Computed values

Hg7Pd (Pmm2), on the lattice of PdAg7 / PBEsol / calculated band-gap energy: 0.00 eV
AlInPSb (Pmm2), +2.25% uniaxial strain along [100] / HSE06@PBE / calculated band-gap energy: 0.99 eV